{"formula": "trigonal Al2BP2As", "sg": "P3m1, trigonal", "case": "-1.5% biaxial strain in the (10-10) plane, other dimensions held", "xc": "r²SCAN", "average nearest-neighbour interatomic distance [Å]": 2.166, "shortest P–X distance (X in the first shell) [Å]": 1.952, "longest P bond length in the first coordination shell [Å]": 2.323}
{"formula": "Cs3SbTe3", "sg": "R3m", "xc": "r²SCAN", "electron effective mass m* [mₑ]": 0.51}
{"formula": "tetragonal Ga2AlP3", "sg": "I-4m2, tetragonal", "case": "at 3 GPa", "xc": "M08-HX", "calculated band gap [eV]": 3.98}
{"formula": "trigonal NaAlS2", "sg": "P-3m1, trigonal", "xc": "LDA", "calculated band gap [eV]": 2.57}
{"formula": "hexagonal CoZn2Al6", "sg": "P-62m, hexagonal", "xc": "PBEsol+DMFT", "max. long-lived d moment (PM state) [μ_B]": 0.168, "largest instantaneous d-shell moment m_inst [μ_B]": 1.315, "mass enhancement factor": 1.118}
{"formula": "Ag2ZnIn", "sg": "R3m", "xc": "PET-MAD-S 1.6 (machine-learned potential)", "G_VRH [GPa]": 15.83, "Hill-averaged Young's modulus [GPa]": 43.70, "elastic stiffness constant C11 [GPa]": 100.8, "elastic stiffness constant C12 [GPa]": 60.61, "elastic stiffness constant C13 [GPa]": 44.89, "elastic stiffness constant C33 [GPa]": 66.35}
{"formula": "tetragonal Pd5ZnSe", "sg": "P4/mmm, tetragonal", "xc": "HSE06", "remark": "without LO-TO splitting", "ω_max(Γ) [1/cm]": 223}
{"formula": "tetragonal In3P2Sb", "sg": "I-4m2, tetragonal", "case": "at 1 GPa", "xc": "r²SCAN", "average volume per atom [A^3/atom]": 28.2}
{"formula": "rhombohedral ordered In0.375Ga0.625P0.25As0.75", "sg": "R3m, rhombohedral", "case": "-0.8% biaxial strain in the (0001) plane", "xc": "GW (G0W0 from r²SCAN)", "calculated band gap [eV]": 0.81}
{"formula": "Na5NCl2", "sg": "R-3m", "xc": "vdW-DF3-opt2", "E_f [eV per atom]": -0.89}
{"formula": "tetragonal Lu2PdAg", "sg": "P4/mmm, tetragonal", "case": "+1.5% uniaxial strain along [110]", "xc": "vdW-DF2", "calculated band gap [eV]": 0.00}
{"formula": "trigonal Ge4SiC3", "sg": "P3m1, trigonal", "xc": "r²SCAN", "remark": "without LO-TO splitting", "ω_max(Γ) [1/cm]": 976}
{"formula": "rhombohedral LiCuHfBr6", "sg": "R3, rhombohedral", "xc": "r²SCAN+D3(BJ)", "frequency of the lowest Γ-point optical mode (negative values denote imaginary frequencies) [1/cm]": 49.51}
{"formula": "CdHg3S3Te", "sg": "Pmn21", "xc": "r²SCAN", "lattice parameter a [Å]": 8.575, "lattice constant b [Å]": 7.444, "c-axis length [Å]": 7.027, "ρ_calc [g/cm^3]": 6.946, "average nearest-neighbour interatomic distance [Å]": 2.593}
{"formula": "rhombohedral ordered Zn0.25Hg0.75S0.75Se0.25", "sg": "R3m, rhombohedral", "xc": "r²SCAN50+SOC", "calculated Eg^dir [eV]": 2.506}
{"formula": "monoclinic Sr4CdSnP2As2", "sg": "Pm, monoclinic", "xc": "GGA-PBEsol", "remark": "without LO-TO splitting", "ω_max(Γ) [1/cm]": 325}